DFT results

With r2SCAN+rVV10, we obtain for the reaction [C4H9S]* + MoCl5 → Cl* + [C4H9S]MoCl4 at a full inhibitor layer of butanethiol (bound by BuSH → C4H9S* + ½ H2; 6.1 per nm²) on bare Co(0001) surface (in-plane cell area 1.47 nm²) (remark: not checked against measurements) a reaction energy to the adsorbed products, relative to the separated reactants of -0.90 eV. With transition-state theory on HSE06-D3(BJ)//r2SCAN+rVV10, we obtain for MoOCl4 adsorbed on amorphous HfO2 with 6.7 F per nm² (1.19 nm² cell, gas at 10 Pa) (remark: not checked against measurements; one patch of a glass that a learned potential made; the slab has a lower form) a common logarithm of the fraction of sites occupied by the intact molecule at equilibrium at 250 °C, disregarding reactions of 0.0. Calculations on the reaction [C4H9O3P]* + MoCl5 → Cl* + [C4H9O3P]MoCl4* at a full inhibitor layer of butylphosphonic acid (bound by BuPO3H2 → PC4H10O3* + H*; 2.8 per nm²), less one molecule per cell, on wz-CoO(0001) with 5.7 bridging OH nm⁻², as a model of the native oxide on cobalt (surface cell area 1.40 nm², p = 10 Pa) with transition-state theory on r2SCAN+rVV10 (remark: not checked against measurements; a lower path may exist; from a constrained structure, not a true saddle; its electronic state is in doubt; the reference layer relaxed to a lower form; the top may be a constrained point on the way into the layer; with estimated vibrations) yield a log10 of the prefactor of the reaction from the adsorbed state in s⁻¹ at 400 °C of 13.5 and a log10 of the rate constant from the adsorbed state in s⁻¹ at 400 °C of 2.7. Calculations on the reaction AsH3 → AsH2* + H* on H-terminated Ge(100)-(2×1), one H per surface dimer atom (in-plane cell area 1.28 nm²) with ωB97M-V//r2SCAN+rVV10 (remark: not checked against measurements) yield a reaction energy to the adsorbed products, relative to the separated reactants of 0.31 eV. Calculations on the reaction C5H7O2* + H2O → Hacac + OH* at a full inhibitor layer of acetylacetone (enol) (bound by Hacac → C5H7O2* + H*; 2.6 per nm²) on bare C54-TiSi2(001) (1.57 nm² cell) with optB88-vdW//r2SCAN+rVV10 (remark: r2SCAN+rVV10 missed its lab check on layers' densities and losses; a structure isn't fully relaxed; the slab has a lower form) yield a reaction energy to the adsorbed products, relative to the separated reactants of -0.19 eV and an energy required to desorb the gaseous product of 1.75 eV. With ωB97M-V//r2SCAN+rVV10, we obtain for the reaction Mo(PhEt)* + H2 → MoH(PhEt·H)* on hydroxylated monoclinic ZrO2(-111), with 4.5 bridging OH per nm², carrying the product of Mo(PhEt)2 → Mo(PhEt)* + PhEt (in-plane cell area 1.33 nm²) (remark: not checked against measurements; the path runs on past a lower product; the precursor's own reaction is doubtful) a reaction energy to the adsorbed products, relative to the separated reactants of -0.50 eV. Calculations on the reaction MoO2Cl2 → MoO2Cl* + Cl* at a full inhibitor layer of isopropanol (bound by iPrOH → C3H7O* + ½ H2; 5.0 per nm²) on pristine TiN(100) (in-plane cell area 1.78 nm²) with optB88-vdW//r2SCAN+rVV10 (remark: not checked against measurements; the top may be a constrained point on the way into the layer) yield an apparent barrier (transition state vs. separated reactants) of 0.00 eV and an ETS(inhibited) − ETS(uninhibited), each at its best site of 3.49 eV. Calculations on the reaction C4H11O2Si* + H2O → C4H12O3Si + H* at a full inhibitor layer of butyltrihydroxysilane (bound by Si(nBu)(OH)3 + H* → SiC4H11O2* + H2O; 2.8 per nm²) on a-SiO2 with a surface OH coverage of 4.1 per nm² (in-plane cell area 1.45 nm²) with ωB97M-V//r2SCAN+rVV10 (remark: r2SCAN+rVV10 missed its lab check on layers' densities and losses; one patch of a glass that a learned potential made; the slab has a lower form) yield an activation barrier from the adsorbed state of 1.78 eV, an apparent barrier (transition state vs. separated reactants) of 0.99 eV, a reaction energy to the adsorbed products, relative to the separated reactants of -0.09 eV, an E(separated products) − E(separated reactants) of 1.20 eV and an energy required to desorb the gaseous product of 1.29 eV. Calculations on the reaction HfCp(NMe2)3 → C11H22HfN3* + H* (by C-H scission; HfCp(NMe2)3 = (cyclopentadienyl)tris(dimethylamido)hafnium) at a full inhibitor layer of butyl(dimethylamino)dimethylsilane (bound by SiMe2(nBu)(NMe2) → SiC8H20N* + ½ H2; 1.9 per nm²), less one molecule per cell, on bare Ru(0001) surface (surface cell area 1.57 nm², p = 10 Pa) with transition-state theory on r2SCAN+rVV10 (remark: not checked against measurements; an unconfirmed saddle; assumes that the H is carried off; the inhibitors move aside, over an unknown barrier; with estimated vibrations) yield a log10 of the site-normalized net reaction rate in s⁻¹ at 150 °C, with competing channels neglected of 4.1, a log10 of the site-normalized net reaction rate in s⁻¹ at 250 °C, with competing channels neglected of 4.1 and a log10 of the site-normalized net reaction rate in s⁻¹ at 350 °C, with competing channels neglected of 4.0. With r2SCAN+rVV10, we obtain for the reaction MoO2Cl2 → MoO2Cl* + Cl* at a full inhibitor layer of iodoethane (bound by EtI → C2H5* + I*; 2.6 per nm²), less one molecule per cell, on bare Mo(110) surface (in-plane cell area 1.54 nm²) (remark: not checked against measurements; the inhibitors move aside, over an unknown barrier) a reaction energy to the adsorbed products, relative to the separated reactants of -5.00 eV. Calculations on the reaction Hf(NMe2)4 → C8H23HfN4* + H* (by C-H scission; Hf(NMe2)4 = tetrakis(dimethylamido)hafnium) at a full inhibitor layer of phenol (bound by phenol → C6H5O* + ½ H2; 2.7 per nm²) on bare W(110) surface (surface cell area 1.48 nm², p = 10 Pa) with transition-state theory on r2SCAN+rVV10 (remark: not checked against measurements; a product has no bond to the surface, and might desorb; assumes that the H is carried off; with estimated vibrations) yield a log10 of the site-normalized net reaction rate in s⁻¹ at 150 °C, with competing channels neglected of -4.5, a log10 of the site-normalized net reaction rate in s⁻¹ at 250 °C, with competing channels neglected of -4.9 and a log10 of the site-normalized net reaction rate in s⁻¹ at 350 °C, with competing channels neglected of -5.2. With ωB97M-V//r2SCAN+rVV10, we obtain for the reaction O-H* + MoF6 → O-MoF5* + HF on rutile SnO2(110), hydroxylated (terminal OH: 4.7 nm⁻², bridging OH: 4.7 nm⁻²) (in-plane cell area 1.29 nm²) (remark: not checked against measurements; sensitive to the slab's thickness) a ΔE_rxn (separated reactants → separated products, surface annealed) of -0.50 eV.